Calculated properties

DFT-HSE06 gives defect chalcopyrite zinc gallium telluride (temperature: 700, grain: 20) a lattice thermal conductivity along c at 700 K by the Boltzmann equation in HSE06 of 2.36 W/(m K).